chalcopyrite copper aluminum diselenide [#122], Ir at the Cu position, substituted fraction x = 1/10
functional: r2SCAN+D3(BJ)-ATM
net spin magnetisation per cell: 2 μB
maximum local spin moment: 1.082 μB

HgCd₂Se₃ [#146], neutral Cd vacancy (site 2 of 2), 24-site supercell
functional: PBEsol
remark: doubtful: the moment doesn't fit the electron count, so bands are partly filled on this k-mesh
net spin magnetisation per cell: 1.161 μB
maximum local spin moment: 0.148 μB

Al₄Ga₃InN₈ [#156], Zn at the Al position (site 4 of 4), substituted fraction x = 1/12
functional: r2SCAN
remark: doubtful
net spin magnetisation per cell: 0.280 μB
maximum local spin moment: 0.038 μB

PbFCl-type CaHCl [P4/nmm], neutral Cl vacancy, 48-atom cell
functional: vdW-DF2
net spin magnetisation per cell: 1 μB
maximum local spin moment: 0.042 μB

NiBa₃O₄ [#167], La at the Ba position, substituted fraction x = 1/12
functional: r2SCAN+rVV10
net spin magnetisation per cell: 7 μB
maximum local spin moment: 1.390 μB

CuYF₆ [#148], neutral O interstitial, 32-site supercell
functional: LDA
net spin magnetisation per cell: 8.007 μB
maximum local spin moment: 1.091 μB

In₃SeF₇, neutral F vacancy (site 1 of 3) in a sheet, 33-site supercell
functional: r2SCAN+D3(BJ)-ATM
remark: doubtful: the moment doesn't fit the electron count, so bands are partly filled on this k-mesh
net spin magnetisation per cell: 0.527 μB
maximum local spin moment: 0.030 μB

Ga3AlP3As [Pmm2], neutral Ga vacancy (site 2 of 3), 32-atom cell
functional: SCAN+rVV10
remark: doubtful: the moment doesn't fit the electron count, so bands are partly filled on this k-mesh
net spin magnetisation per cell: 1.667 μB
maximum local spin moment: 0.274 μB

Fr2ScTlBr6 [Fm-3m], neutral Tl interstitial, 30-atom cell
functional: PBEsol
net spin magnetisation per cell: 1 μB
maximum local spin moment: 0.201 μB

AgMnInTe3 [P1], I substituting for Te (next to 1 Ag, 1 In and 2 Mn), 1 in 18
functional: r2SCAN
net spin magnetisation per cell: 0.904 μB
maximum local spin moment: 4.485 μB

double perovskite MoLa₂LiO₆, neutral Li vacancy, 40-site supercell
functional: r2SCAN+D3(BJ)
net spin magnetisation per cell: 3 μB
maximum local spin moment: 0.528 μB

zircon-type lutetium orthovanadate, Cd at the vanadium position, substituted fraction x = 1/6
functional: r2SCAN
net spin magnetisation per cell: 3 μB
maximum local spin moment: 0.562 μB

Al₅Ga₃P₄As₄ [#160], neutral P vacancy (site 3 of 4), 48-site supercell
functional: HSE06
remark: doubtful
net spin magnetisation per cell: 0.500 μB
maximum local spin moment: 0.068 μB

W3MoS2Se6 [P-6m2], neutral Mo interstitial, 36-atom cell
functional: TPSSh
remark: doubtful
net spin magnetisation per cell: 0.500 μB
maximum local spin moment: 0.107 μB

Mn₄MgO₈ [#5], N at the O position (site 4 of 4), substituted fraction x = 1/16
functional: r2SCAN
net spin magnetisation per cell: 1.002 μB
maximum local spin moment: 3.579 μB

KIO2F2 [Pca21], Ge substituting for I, 1 in 4
functional: PBEsol
net spin magnetisation per cell: 1 μB
maximum local spin moment: 0.231 μB